When GaTlF6 (space group R-3) is calculated with DFT-PBEsol, the average volume per atom is 13.7 Å^3/atom.
We ran r2SCAN+SOC on InZn2 (space group I4/mmm) and found that its near-Fermi-level density of states (DOS, window half-width ≈ 0.2 eV) is 0.281 states/eV per atom.
When VPd7 (space group I4/mmm) (-1% uniaxial strain along [110]) is calculated with PET-OMAD-S (machine-learned potential), the softest optical mode frequency at q = 0 (negative if unstable) is 105.8 1/cm.
We ran HSEsol on Zr3Cu2 (space group I4/mmm) (at 4 GPa) and found that its calculated electronic band gap is 0.00 eV.
We ran DFT-PBEsol on Mg4IrPdGe2 (space group P-6m2) and found that its near-Fermi-level density of states (DOS, window half-width ≈ 0.2 eV) is 0.175 states/eV per atom, its Voigt–Reuss–Hill shear modulus is 57.18 GPa, its isotropic Young's modulus in the Voigt–Reuss–Hill (VRH) scheme is 143.4 GPa, its C11 is 211.7 GPa, its C12 is 106.9 GPa and its C13 is 31.34 GPa.
When PbGe2Br6 (space group C2/m) is calculated with DFT-r2SCAN, the calculated electronic band gap is 3.54 eV.
When LuZr2NbO8 (space group I-4) is calculated with DFT-PBEsol, the C33 is 302.2 GPa, the C44 is 28.77 GPa, the ν_H is 0.397, the longitudinal sound velocity v_l (polycrystalline) is 5.634 km/s, the isotropic aggregate V_S is 2.327 km/s and the Debye temperature (elastic) is 349.0 K.
We ran DFT (LDA) on HfZrS2Te2 (space group P-3m1) (+1.5% biaxial strain in the (0001) plane, other dimensions held) (remark: doubtful) and found that its strain energy per atom is 3.020 meV atom⁻¹.
We ran DFT-r2SCAN on Sc2MnAgC (space group P4/mmm) (+1% uniaxial strain along [001]) and found that its strain averaged over the two transverse directions is -0.185 %.
When AlB2-type magnesium diboride (+4.5% shear strain between [1-100] and [11-20]) is calculated with WC (remark: without LO-TO splitting), the highest optical phonon frequency at Γ is 679 1/cm.
We ran PET-OMat-S (machine-learned potential) on Mn3MoRu2 (space group P4/mmm) and found that its formation enthalpy is 0.06 eV per atom.
We ran DFT-PBEsol on L12 Pt3Cd and found that its near-Fermi-level density of states (DOS, window half-width ≈ 0.2 eV) is 0.982 states/eV per atom.
We ran HISS on Na2MoO2Te2 (space group C2/c) and found that its calculated electronic band gap is 1.95 eV.
When MoRu4Al3 (space group P4/mmm) is calculated with DFT-HSE06, the near-Fermi-level density of states (DOS, window half-width ≈ 0.2 eV) is 0.230 states/eV per atom.
When HfV3Si2C2 (space group P3m1) is calculated with DFT-r2SCAN, the near-Fermi-level density of states (DOS, window half-width ≈ 0.2 eV) is 0.485 states/eV per atom.
We ran PET-MAD-S 1.6 (machine-learned potential) on K4AuCl3 (space group Pm-3m) and found that its average volume per atom is 32.6 Å^3/atom.